formula, case, method, remark, nuclear quadrupole coupling constant C_Q of ¹⁷O [MHz], EFG asymmetry parameter η
amorphous InGaZnO₄, "O atom (bonded to 3 In; 3.81 Å from the defect) at an O vacancy (charge 0; the missing O was bonded to 2 In and 1 Ga; nearest metals Ga at 1.7 Å, In at 1.9 Å, In at 2.7 Å, In at 3.5 Å and In at 3.6 Å)", r2SCAN meta-GGA, such values missed their lab check; a learned potential made the glass, 4.54, 0.60